Computed values

CsF3 in R-3m | DFT-HSE06 | theoretical least direct gap: 4.10 eV
MgRh4Ir4 in I4/mmm | DFT-r2SCAN | mean ε2 of the transitions between bands from 800 to 2500 nm: 116.8 | mean absorption of a small sphere in water from 700 to 1350 nm: 1.9 μm² per μm³ | mean absorption of a small sphere in water from 400 to 700 nm: 8.1 μm² per μm³
CaGaN3Si in Cc | an optimally tuned hybrid (PBE-based) | tuned share of exact exchange at short range: 24.2 % | spread of the Wannier function that it's tuned on: 1.53 Å²
Nb2VN3 in P-6m2 | DFT-r2SCAN | volume: 10.1 Å³/atom
Ag2BiSbS4 in Imma | DFT-HSE06 | theoretical least direct gap: 1.90 eV
Nb3Re in P4/mmm | DFT-r2SCAN | shear modulus: 91.2 GPa | Young's modulus: 241 GPa
Nb2O3Ta in P4/mmm, compare: mixture | LDA against the same mixture | energy in LDA above the mixture of its competing phases: -10 meV per atom
KOs2O6 in P-1 | DFT-r2SCAN | energy of formation: -1.33 eV/atom
Pb2ZnTeO6 in R3m | DFT-HSE06 | theoretical least direct gap: 3.00 eV
O2SZn3 in Cmc21 | the Wannier-Mott model (on r2SCAN's masses and permittivity) | radius of the exciton by the Wannier-Mott model: 18.1 Å | binding energy of the exciton by the Wannier-Mott model: 0.081 eV
CsB(OH)4 in P4212, gap: G0W0 | the Bethe-Salpeter equation (on r2SCAN's bands, from G0W0's gap) | theoretical photon energy of the first bright exciton (counted from G0W0's gap): 8.15 eV
Br2OTl4 in P21/m | DFT-r2SCAN | density: 7.98 g/cm³ | energy above competing phases: 26 meV/atom | cohesive energy: 2.80 eV/atom
half-Heusler MnPtSb | DFT-PBE | density: 10.20 g/cm³ | energy above competing phases: 61 meV/atom | cohesive energy: 4.38 eV/atom | states at Fermi level: 0.32 per eV per atom; vs expt.: density 10.38 g/cm³ (C1b, slowly cooled from 850 C, ordered)
Na2TiMo2O9 in P3c1 | DFT-r2SCAN | net moment: 0.00 μB/atom
HfI2N2Zr in Pmm2 | r2SCAN+D4 | density-of-states mass of the electrons: 1.23 mₑ | electrons' least distance to the next band, among the states near their edge: 1.65 eV | electron mass in the lightest direction: 0.30 mₑ | electrons' distance to the next band at their edge: 1.78 eV | density-of-states mass of the holes: 0.74 mₑ | holes' least distance to the next band, among the states near their edge: 0.17 eV
BaSn2I6 in R-3m | r2SCAN+rVV10 | energy of formation: -0.98 eV/atom